Compound; Symmetry; Functional; Incompressibility [GPa]
W-Pt-Cu compound WPt5Cu4; P4/mmm; PET-OMat-S (machine-learned potential); 196
BaCuSi; P213; PBEsol; 57